DFT results

We ran r²SCAN+U+rVV10 on CaFe$_{2}$Cl$_{8}$ in C2/c, #15 and found that its calculated density is 2.40 g/cc and its formation energy with respect to competing phases is 54 meV/atom.